Calculated properties

## hydroxylated α-cristobalite SiO₂(101) (single silanols, 4.9 OH/nm²), Cl atom (bonded to V; accepting an H bond from O; one of 3 alike) of intact adsorbed VOCl3, θ = 0.61 nm⁻²
HSE06 ΔSCF on r²SCAN+rVV10 geometries results
remark: not checked against measurements
Cl 2p3/2 binding energy shift relative to Cl bonded to V in gas-phase VOCl₃: -1.27 eV

## O at the (10-11)[1-210] symmetric tilt grain boundary in hcp Ru, interstitial, 1.52 solute atoms per nm²
LAK + Landauer transport results
remark: the same calculation in r2SCAN missed its lab check on pure metals' clean boundaries; may not be converged
ΔRA relative to the clean boundary: 0.146 fΩ m²
specific resistance: 0.434 fΩ m²
mean electron reflection probability: 41.4 %
G/A (Landauer): 0.9543 ×10¹⁵ S/m²

## InGaZnO₄ (IGZO) in P2/m, nearest-neighbor Si_Ga–Al_Ga pair, Ga and Zn ordered in rows, charge +1, atom: Si with 4 O at 1.63 to 1.67 Å, part of the defect
HSE06 ΔSCF on r²SCAN geometries results
remark: such values missed their lab check; the frozen core may make Si's shifts 10 to 20% too large
ΔEB(Si 2p) relative to Si_Ga (q = +1): -0.03 eV

## bixbyite indium sesquioxide in Ia3̄, nearest-neighbor v_O–Mg_In pair, charge +2, spin 1/2, on the In site with 6 O at a mean 2.19 Å, about C1 symmetry, nucleus: In with 6 O at 2.11 to 2.27 Å, 2.27 Å from the atom with the most spin
DD-PBE0 on HSE06 geometries results
remark: the isotropic part lacks core polarization
¹¹⁵In isotropic hyperfine constant: -60.3 MHz
anisotropic ¹¹⁵In hyperfine interaction constant b (A∥ = a + 2b): -1.80 MHz

## gas-phase addition pathway from WOF₄ + H₂O to W(OH)₂F₄
transition-state theory with Eckart tunneling on r²SCAN-D4//ωB97X-D3(BJ) (ωB97X-V for some structures) results
remark: not checked against measurements; may be far slower at low pressure
log10 k_HPL at 100 °C (k in cm³/molecule/s): -19.9
log10 k_HPL at 200 °C (k in cm³/molecule/s): -18.6
log10 k_HPL at 300 °C (k in cm³/molecule/s): -17.6
log10 k_HPL at 400 °C (k in cm³/molecule/s): -16.9

## reaction Al(iPr-amd)(CH3)2* → Al(CH3)2* + iPr-amd* on Al-terminated θ-CuAl2(001), iPr-amd: N,N'-diisopropylacetamidinate
harmonic transition-state theory on r²SCAN+rVV10//rev-vdW-DF2 results
remark: the same calculation in rev-vdW-DF2 missed its lab check on barriers
log10 of the forward rate constant in s⁻¹ at 200 °C: 8.2
log10 of the forward rate constant in s⁻¹ at 300 °C: 9.2
log10 of the forward rate constant in s⁻¹ at 400 °C: 10.0
log10(k_rev/s⁻¹) at 300 °C, per site at unit coverages: 6.5
base-10 logarithm of the reactive sticking coefficient at 300 °C: -3.1

## clean (110) facet of W, TaCl5 adsorbed on a full inhibitor layer of butanethiol (bound by BuSH → C4H9* + S* + ½ H2; 2.7 per nm²), less one molecule per cell,, 1.48 nm² periodic slab model
r²SCAN+rVV10 results
shortest Cl–W distance between the molecule and the surface (Cl in the molecule, W in the surface): 2.53 Å
shortest Ta–W distance between the molecule and the surface (Ta in the molecule, W in the surface): 2.64 Å
Ta height of the precursor above the pristine layer's top heavy atom: -2.1 Å
Bader net charge of the adsorbate: -1.36 e

## m-phase (P21/c) ZrO₂ containing 12.5 at.% La on a cation basis and compensating V_O on 3.12% of the O sites, with La successively filling adjacent cation planes parallel to (001) of the polar phase, Zr₂₈La₄O₆₂ cell at its equilibrium lattice parameters
r²SCAN+rVV10 results
lattice angle β: 97.8 °
cell volume normalized per cation site: 36.17 Å³

## molecular O₂ trapped interstitially in an amorphous In/Ga/Zn oxide, In:Ga:Zn = 1:3:6, charge -2, as a peroxide ion, with O bonded to Ga at 1.90 Å, In at 2.31 Å, and O bonded to Zn at 1.97 Å, In at 2.44 Å
r2SCAN results
remark: a learned potential made the glass
O–O bond length: 1.501 Å
maximum harmonic wavenumber ν̃_max of the defect atoms, host held fixed: 825 cm⁻¹
⟨q_Bader⟩ of those O atoms: -0.71 e

## antipolar orthorhombic (Pbca) ZrO2 with Sr on 6.25% of the cation sites and compensating vacancies on 3.12% of the O sites, with the dopants filling adjacent cation planes in turn, normal to the polar phase's c axis, Zr₃₀Sr₂O₆₂ cell at its equilibrium lattice parameters
r²SCAN+rVV10 results
mean net Bader charge of Sr: 1.59 e
mean net Bader charge of Zr: 2.68 e
mean net Bader charge of O: -1.35 e

## Pca2_1 ZrO₂:(La,Y) with 6.25% La and 6.25% Y on the cation sublattice and 3.12% charge-compensating V_O on the O sublattice, fully relaxed, one Zr₂₈La₂Y₂O₆₂ special quasirandom structure (SQS), single-domain, x_1 along the long axis and x_3 along P, with P referenced to fluorite
HSE06 results
remark: not checked against measurements; the polar phase is strongly distorted; functionals disagree widely
d33: 0.6 pm/V
effective piezoelectric coefficient d33,f of a clamped film along c: 0.13 pm/V

## hydroxyl-covered wurtzite ZnO(0001) (bridging OH coverage 5.6 nm⁻²), reaction O-H* + HfCl4 → O-HfCl3* + HCl, 1.08 nm² periodic slab model
r²SCAN+rVV10 results
remark: this method missed its lab check on barriers; includes a rearrangement of the surface; other bonds change too; the polar slab has an unscreened field
activation energy Ea referenced to the adsorbed state: 0.96 eV

## hydroxylated monoclinic ZrO2(-111), with 4.5 bridging OH per nm², MoCl5 adsorbed on a full inhibitor layer of butylphosphonic acid (bound by BuPO3H2 + OH* → PC4H10O3* + H2O; 4.5 per nm²), less one molecule per cell,, 1.33 nm² cell
r²SCAN+rVV10 results
remark: not checked against measurements; the reference layer relaxed to a lower form
E_ads of the molecule (negative = bound): -0.69 eV

## LuAu₃Al₇ intermetallic in R3̄c, cell and coordinates from the r²SCAN meta-GGA
r2SCAN results
resistivity–mean free path product for transport along a, constant-λ approximation: 22.4 ×10⁻¹⁶ Ω m²
ρ₀λ product along c (constant mean free path approximation): 50.1 ×10⁻¹⁶ Ω m²
product of bulk resistivity and electron mean free path ρ0λ (constant λ, conductivity averaged over directions): 27.5 ×10⁻¹⁶ Ω m²

## a shorted capacitor of polar (Pca21) Hf0.5Zr0.5O2 (111) between Ru(0001) electrodes, 6 cation planes thick, ordered alloy, hcp Ru strained to fit the film, abrupt single-domain model, polarization counted from cubic fluorite, with Nb in place of all the outermost cations and 1/2 O added for each outermost cation at its top interface, at the bottom electrode
LDA on r²SCAN+rVV10 geometries results
remark: the same calculation in r2SCAN+rVV10 missed its lab check; includes any change in the interface's bonding
electron barrier with polarization pointing away from the electrode minus that with it pointing toward the electrode: -0.10 eV

## missing O atom with 2 H atoms added, near the boundary of monoclinic HfO₂(001) on amorphous SiO₂, m-HfO₂ side of interface 2, defect-interface separation 0.5 Å
HSE06 results
remark: one site in one model; a metastable level; includes a wider rearrangement of the stack; this method missed its lab check
(+1/0) charge transition level above the VBM of monoclinic HfO₂: 1.72 eV

## cleavage of the CS–S bond in gas-phase CS₂
r²SCAN-D4//ωB97X-D3(BJ) results
remark: not checked against measurements
dissociation energy at 0 K: 5.08 eV

## ZrB₂ (zirconium diboride) in P6/mmm, W hopping between interstitial positions
r2SCAN results
remark: not checked against measurements; may not be converged with the cell's size; a lower path may be missing
transition-state solution energy of W, highest saddle, vs. elemental bulk W: 14.96 eV

## bare Rh(111), C atom (bonded to H, 2 C and Mg, and to Rh of the surface) of intact adsorbed MgCp2, coverage 1.01 per nm²
r²SCAN ΔSCF on r²SCAN+rVV10 geometries results
remark: not checked against measurements; partly dissociated, with a bond stretched by over 18%; at best metastable, as a reacted form is lower
core-level C 1s binding-energy shift (relative to C bonded to H, 2 C and Mg in gaseous MgCp2, after adding the adsorbate-free surface's work function): -0.78 eV
initial-state part of the C 1s shift (relative to C bonded to H, 2 C and Mg in gaseous MgCp2, after adding the adsorbate-free surface's work function): 1.75 eV
final-state (screening) part of the C 1s shift (relative to C bonded to H, 2 C and Mg in gaseous MgCp2, after adding the adsorbate-free surface's work function): -2.53 eV

## aqueous cleavage of the Si-Ge bond of Si(OSiH3)2(GeH3)-GeH3 (a cluster model of SiGe under its native oxide) by water, microsolvated by 3 additional waters, in pure water, direct adduct-free channel
ωB97M-V/SMD//B3LYP-D4 results
remark: this method missed its lab check
electronic complexation energy (reactant complex minus separated reactants): -28.1 kJ mol⁻¹
electronic energy of the first transition state relative to the separated reactants (Si-O forms, Si-Ge breaks and H transfer): 30.5 kJ/mol
ΔE_elec of the intermediate (bond ruptured, new substituent on the central atom) relative to infinitely separated reactants: -0.5 kJ mol⁻¹
electronic energy of the second transition state (hydrogen transfer) with respect to the isolated reactants: 3.1 kJ mol⁻¹
product complex (PC) electronic energy relative to infinitely separated reactants: -126.2 kJ mol⁻¹

## fluorine substituting for oxygen in amorphous indium gallium zinc oxide (In:Ga:Zn = 4:1:1), first shell of the O site before the defect is introduced: Zn at 2.02 Å, In at 2.16, 2.16 and 2.39 Å
HISS results
remark: a learned potential made the glass; not checked against measurements; one site in one model
(+1/−1) charge transition level below the CBM: -0.49 eV

## wurtzite gallium(III) nitride in P6₃mc, nearest-neighbor Fᵢ–P_N pair, ground-state structure at each charge state q
DD-r²SCAN results
remark: not checked against measurements
charge-state -1 relaxation volume, Fermi level pinned to the valence band edge: 22.1 Å³
relaxation volume in charge state -1 with the Fermi level at the conduction band minimum: 16.1 Å³
gradient of formation energy against tensile biaxial strain, (001) plane, charge -1, p-type limit (EF at VBM): -390 meV/%
rate of change of the formation energy with uniaxial-stress tensile strain along [100], q = -1, Fermi energy at the valence band edge, lowest value over orientations: -139 meV/%
max. dE_f/dε over orientations (uniaxial stress ∥ [100], tensile ε > 0, q = -1, EF = E_VBM): -116 meV/%

## Cu_Sc substitutional defect at the Σ3 (112)[11̄0] symmetric tilt GB in Al₃Sc (L1_2), one solute per 1.64 nm² of boundary area
r2SCAN results
remark: not checked against measurements; the solute relaxes over 1 Å off that site
energy change on moving the solute from a substitutional site in bulk Al₃Sc to the most stable segregation site: -1.48 eV

## gaseous SbBr2, name: antimony dibromide
ωB97M-V without VV10//ωB97X-D3(BJ) results
remark: not checked against measurements
isotropic static electronic polarizability: 12.9 Å³

## non-crystalline In-Ga oxide of metal composition In:Ga = 1:1, O atom (bonded to 2 In and 1 Ga; 2.95 Å from the defect) at an O vacancy holding one H (charge -1; as H on metal; the missing O was bonded to 1 In and 2 Ga; nearest metals Ga at 1.9 Å, Ga at 2.1 Å, In at 2.2 Å, In at 3.5 Å and Ga at 3.7 Å)
r2SCAN results
remark: such values missed their lab check; a learned potential made the glass; metals trap two of the electrons, and in HSE06 such forms are almost never as stable as charge +1; the sign means little, as η is near 1
¹⁷O quadrupole coupling C_Q (eQV_zz/h): 5.24 MHz
quadrupole asymmetry parameter η: 0.90

## In-Ga-Zn oxide (amorphous, 1:3:2 metal atomic ratio), O atom (bonded to 2 In, 1 Ga and 1 Zn; 3.13 Å from the defect) at an O vacancy (charge +2; the missing O was bonded to 2 In and 1 Zn; nearest metals In at 2.2 Å, In at 2.5 Å, Zn at 2.7 Å, Ga at 3.4 Å and Ga at 3.5 Å)
HSE06 on r²SCAN geometries results
remark: such values missed their lab check; a learned potential made the glass; includes a lasting rearrangement of the glass
¹⁷O quadrupole coupling C_Q (eQV_zz/h): -3.64 MHz

## monoclinic HfO2 in P21/c, Ru on Hf's site, charge +2, spin 1, about C1 symmetry, nucleus: Hf with 7 O at 2.03 to 2.23 Å, 3.43 Å from the atom with the most spin
HSE06 results
remark: hardly checked against measurements for such a metal; the isotropic part lacks core polarization
¹⁷⁷Hf isotropic hyperfine parameter a_iso: 5.87 MHz
¹⁷⁷Hf anisotropic hyperfine parameter b (A∥ = a + 2b): 0.88 MHz

## gaseous NH2SiH2NHSiH2NH2
ωB97X-D3(BJ) results
electric dipole magnitude: 1.36 D

## substitutional defect Ni_Mo in an unsupported 2H-MoS₂ sheet one monolayer thick
HSE06 results
remark: the spin is unsure; may be a broken-symmetry spin state; such sites, shapes and spins missed their lab check
total spin magnetisation (q = 0): 0.0 Bohr magnetons

## amorphous Al₂O₃ surface with an OH density of 7.2 nm⁻², reaction O-H* + HfCp2Me2 → O-Hf(C5H5)2Me* + CH4 (HfCp2Me2 = bis(cyclopentadienyl)dimethylhafnium), 1.11 nm² periodic slab model
rev-vdW-DF2//r²SCAN+rVV10 results
remark: r2SCAN+rVV10 missed its lab check on barriers; one patch of a glass that a learned potential made; the slab has a lower form
transition-state energy relative to the separated reactants: -0.60 eV

## gaseous Ta(NEt)Br3⁻, doublet, anion of: tribromo(ethylimido)tantalum
ωB97X-D3(BJ) results
zero-point energy correction: 1.983 eV

## V₃GeC in Cmcm, r2SCAN-optimized geometry with lattice parameters a < c < b
r²SCAN + SOC + Boltzmann transport with a constant relaxation time results
remark: the same calculation in r2SCAN missed its lab check on Hall coefficients for a constant mean free path; so anisotropic that a polycrystal's value can lie far from the mean
ordinary RH (B ∥ a, B → 0, 295 K): -1.62 ×10⁻¹⁰ m³/C
ordinary low-field Hall coefficient RH for B ∥ b at 295 K (negative for electrons): -0.502 ×10⁻¹⁰ m³/C
ordinary part of the weak-field Hall coefficient at 295 K for H//c (RH < 0 if electron-like): -8.03 ×10⁻¹⁰ m³/C
direction-averaged ordinary low-field Hall coefficient RH at 295 K (negative for electrons): -3.38 ×10⁻¹⁰ m³/C